Simulation summary

compound  symmetry  case  theory  remark  result
a-BN (sp²)  -  one NH3 molecule, at one cell's bottleneck, in a ring of 7 B and 7 N atoms, centred 1.29 Å from the nearest atom of the undisturbed glass, closest contact N to B 1.45 Å  transition-state theory on r2SCAN+rVV10  not checked against measurements; the glass is a bond-switching model; bonds of the glass change; may hold only below about 10^-11 Pa; for the intact gas, which may also react with the glass; a lower path may be missing; uncertain by an order of magnitude or more; a real film may be far more permeable  log₁₀ gas permeability in mol·m/(m²·s·Pa), that cell, dilute limit, 25 °C -68.9
quartz (silica)  P3221, #154  defect pair of a substitutional Al impurity at the Si site and an interstitial Cu atom, +1 charge state, S = 1/2, symmetry close to C1  r2SCAN on HSE06 geometries  -  spin population summed over all Al atoms 0.00 electrons; spin population summed over all Cu atoms 0.68 electrons; spin population summed over all O atoms 0.31 electrons; spin population summed over all Si atoms 0.00 electrons
anatase TiO2  I41/amd  B on O's site  HSE06  -  closest boron–oxygen distance, charge state +5 1.37 Å; off-center distance of the B dopant, charge state +5 2.32 Å
HF-assisted hydrolysis of the Si–F bond in Si(OSiH3)2(OH)–F (a cluster model of fluorinated SiO2) in aqueous solution  -  3 additional explicit water molecules, 1 M etchant, associative mechanism  B3LYP-D4/C-PCM  this method missed its lab check  free-energy increase ΔG at 25 °C between the two states identified by ωB97M-V as setting the barrier 77.5 kJ mol⁻¹
monoclinic ZrO2 (P21/c) alloyed with Ge at 6.25% of the metal sites  -  on a (111) polar-phase template at +2% epitaxial strain, in its own energetically favored orientation, one Zr30Ge2O64 quasirandom configuration  r2SCAN+rVV10  not checked against measurements  average clamped static dielectric constant 21.1; clamped out-of-plane static dielectric constant, long axis tilted ~55° and 2-fold axis ~55° from the film normal, the normal lying within the obtuse angle 21.6; one third of the trace of the optical dielectric tensor 5.00; smallest principal component of the clamped static dielectric tensor 17.7; intermediate principal static κ at fixed strain 22.3; highest principal static relative permittivity at constant strain 23.4
amorphous InGaZnO4  -  O atom (bonded to 1 In, 1 Ga and 1 Zn; 2.27 Å from the defect) at interstitial H (charge +1; as a hydroxyl; nearest metals Zn at 2.2 Å, Ga at 2.3 Å, In at 2.4 Å, In at 2.6 Å and Zn at 2.7 Å)  HSE06 on r2SCAN geometries  such values missed their lab check; a learned potential made the glass  C_Q (e²qQ/h) of ¹⁷O 4.57 MHz
a-InZnO (In:Zn = 1:3)  -  O atom (bonded to 2 In and 3 Zn; 2.82 Å from the defect) at interstitial H (charge -1; as H on metal; nearest metals Zn at 1.8 Å, Zn at 1.9 Å, In at 2.1 Å, Zn at 2.9 Å and Zn at 3.0 Å)  HSE06 on r2SCAN geometries  such values missed their lab check; a learned potential made the glass; usually not the lowest form at this charge; the sign means little, as η is near 1  C_Q (e²qQ/h) of ¹⁷O 2.10 MHz
HF* + O* → OH* + F* on Rh(211)  -  -  rev-vdW-DF2  -  transition-state F–H bond length for the bond being broken 1.05 Å; forming H-O bond distance at the TS 1.39 Å; imaginary frequency of the transition state (magnitude, rigid slab) 68 cm⁻¹; net atomic Bader charges summed over the adsorbate in the transition state -0.88 e; ΔZPE‡ (forward) -0.01 eV
La_Hf defect at the head-to-tail 90° (011) domain wall in Pca21 HfO2  -  (a,c,b) twin with b and c interchanged, q = -1, defect site (0.5, 0.5, 0) in the nonpolar reference cell, 1 defect per 74 Å² of DW, DW migration with each O staying inside its cation tetrahedron  r2SCAN on r2SCAN+rVV10 geometries  not checked against measurements  domain-wall motion barrier without the defect, for the same wall area 0.064 eV
amorphous InGaZnO_x (In/Ga/Zn molar ratio 1/3/6)  -  O atom (bonded to 2 Ga; 3.77 Å from the defect) at an O vacancy holding one H (charge +1; as H on metal; the missing O was bonded to 2 Ga and 1 Zn; nearest metals Ga at 1.8 Å, Zn at 2.3 Å, Ga at 2.3 Å, Zn at 3.1 Å and Ga at 3.1 Å)  LAK on r2SCAN geometries  such values missed their lab check; a learned potential made the glass; the sign means little, as η is near 1  C_Q (e²qQ/h) of ¹⁷O 4.95 MHz
amorphous SiBCN with 8% H (modelled as Si28B24N54C8H10)  -  reaction Si-C + H2 → Si-H + H-C of one molecule with one Si-C bond, at one 1.9 Å bond picked as typical, with the attacked Si bonded to 3 N and 1 C, and the leaving C to 2 B and 2 Si at angles of 99°, 107° and 119° to the bond  r2SCAN+rVV10  the glass is a bond-switching model; this glass's gap and easiest reactions may be those of defects  calculated Γ-point band gap of the cell before the molecule is introduced 2.67 eV; calculated supercell band gap at Γ with the unreacted molecule nearby 2.67 eV; calculated transition-state band gap at Γ 2.66 eV; calculated cell bandgap at the Γ point after the reaction 2.63 eV
single Si vacancy at the Si-terminated RuSi(210) surface (CsCl type)  -  unreconstructed, termination with the lowest surface energy  PBEsol  the same calculation in r2SCAN missed its lab check on pure metals' adatoms; this ideal face wouldn't be stable in equilibrium  Em (∥ [001]) 1.08 eV; diffusion activation energy Q = E_f + Em along [001], stoichiometric crystal at 300 °C 1.42 eV; migration energy perpendicular to [001] 2.33 eV; Q⊥ (E_f + Em) for diffusion perpendicular to [001], stoichiometric crystal at 300 °C 2.67 eV
the reaction Hf(NH)I* → Hf(HI)N* on Hf/N-terminated HfN(100)  -  -  harmonic transition-state theory on RPBE//rev-vdW-DF2  the program warned about an electronic state  base-10 logarithm of the forward reaction rate constant in s⁻¹ at 200 °C -18.0; base-10 logarithm of the forward reaction rate constant in s⁻¹ at 300 °C -12.5; base-10 logarithm of the forward reaction rate constant in s⁻¹ at 400 °C -8.6; log10(k_−1/s⁻¹), reverse step, T = 300 °C 11.5
reaction AlCpCl2* → AlCl2* + (Cp)* on Al/Sc-terminated Al3Sc(111)  -  -  rev-vdW-DF2  this method missed its lab check; the surface itself rearranges; no saddle, as the path falls straight to the products  barrier along the proposed path, relative to the adsorbed reactant 0.07 eV; Ea,app along the proposed path (gas-phase reactant as reference) -1.87 eV
CH3CH2C(O)CHCHCHCH* + O* → CH3CH2C(O)CHCHCCH* + OH* on Mo(110)  -  -  optB88-vdW//rev-vdW-DF2  the same calculation in rev-vdW-DF2 missed its lab check  E_act vs. separately adsorbed reactants 1.70 eV
tungsten disilicide  I4/mmm, #139  random distribution of Si on the W sublattice, c = 12.2/100 per lattice site, or 37% relative to W sites only  r2SCAN on PBEsol geometries  the lattice partly rebuilt itself on relaxing  N(EF) 0.28 states/(eV atom)